{"formula": "AlIn3AsBi3", "sg": "Pmm2", "xc": "SevenNet-l3i5 (machine-learned potential)", "polycrystalline shear wave velocity [km/s]": 1.388, "Debye temperature derived from elastic moduli [K]": 141.4}